Simulation summary

[DFT (r2SCAN)] chalcopyrite Ga₂PAs: E_form = -0.49 eV per atom
[hybrid DFT (HSE06)] AuAgZr₁₀ (#12): E_form = 0.00 eV per atom
[DFT (r2SCAN)] VTiTa₂C₄ (#25): E_form = -0.23 eV per atom
[DFT (PBEsol)] PtAg₇ (#225): E_form = -0.01 eV per atom
[r2SCAN+rVV10] Cd₂Tl₃Cl₇ (#139): E_form = -1.31 eV per atom
[LDA+SOC] AuGeAs (#156) (remark: doubtful: it includes the strain energy of another functional's geometry): E_form = 0.08 eV per atom
[SCAN] Sn₃LaP₄ (#221): E_form = -0.30 eV per atom
[DFT (LDA)] Hg₂Zn₃MgS₅Se (#8): E_form = -0.74 eV per atom
[hybrid DFT (HSE06)] Zn₂Ag₂MgSr (#164): E_form = -0.22 eV per atom
[hybrid DFT (HSE06)] ZnCd₃Se₄ (#160): E_form = -0.78 eV per atom
[DFT (r2SCAN)] WScN₃ (#11): E_form = -1.15 eV per atom
[DFT (PBEsol)] B5PAs2Sb2 (Imm2): E_form = 0.13 eV per atom
[r2SCAN+SOC] In₂YBa (#123) (remark: doubtful: it includes the strain energy of another functional's geometry): E_form = -0.59 eV per atom
[hybrid DFT (HSE06)] NbBaNO₂ (#99): E_form = -2.41 eV per atom
[DFT (PBEsol)] RbMg₄P₂Bi (#166): E_form = -0.49 eV per atom
[PET-MAD-S 1.6 (machine-learned potential)] YKFr₂Cl₆ (#225): E_form = -2.47 eV per atom
[hybrid DFT (HSE06)] Al₄La₄SeS (#12): E_form = -1.27 eV per atom
[vdW-DF-cx] PtLi2Cu4 (I4/mmm): E_form = -0.01 eV per atom
[DFT (LDA)] Al₃Zn₂Ba (#191): E_form = -0.26 eV per atom
[r2SCAN+rVV10] NaHSe (Amm2) (remark: doubtful: this method may have relaxed the cell to another structure than the given one): E_form = -0.66 eV per atom; vs lab value: NaHSe (phase not stated): formation enthalpy -27.8 kcal/mol (298 K)
[DFT (PBEsol)] BeCuP (F-43m): E_form = -0.15 eV per atom
[MS2] Y3InO (Pm-3m): E_form = -1.55 eV per atom
[DFT (LDA)] SnBaS₃ (#167) (remark: doubtful: it includes the strain energy of another functional's geometry): E_form = -1.16 eV per atom
[hybrid DFT (HSE06)] YInAl2N4 (I-4): E_form = -1.09 eV per atom